polar orthorhombic (Pca21) HfO2 with Co on 6.25% of the cation sites and compensating vacancies on 3.12% of the O sites, stress-free, one quasi-random Hf30Co2O62 cell, single domain, axis 1 the long one and 3 along the polarization as counted from fluorite / r2SCAN (remark: not checked against measurements) / stiffness coefficient C11: 343 GPa / stiffness coefficient C22: 379 GPa / stiffness coefficient C33: 391 GPa / stiffness coefficient C23: 126 GPa / stiffness coefficient C13: 104 GPa / stiffness coefficient C12: 129 GPa